Crystal  Method  Remark  Hopping barrier on the upper terrace [eV]  Hopping barrier along the step's foot [eV]  Barrier for descending the step by a hop, from its upper edge [eV]  Ehrlich-Schwoebel barrier by a hop (descent saddle less terrace saddle) [eV]  Barrier for descending the step by exchange, from its upper edge [eV]  Ehrlich-Schwoebel barrier by exchange (descent saddle less terrace saddle) [eV]
isolated Nb adatom at the A step of stepped Pt(111) (square microfacet)  DFT (PBEsol)  the same calculation in r2SCAN+rVV10 missed its lab check on barriers; the adatom is metastable, as it's lower once it enters or rearranges the surface  0.169  1.027  1.289  0.971  0.042  -0.276
a single Pt adatom at a B step (with a triangular microfacet) of Ru(0001)  DFT (PBEsol)  the same calculation in r2SCAN+rVV10 missed its lab check on barriers  0.334  0.730  0.446  0.151  0.907  0.612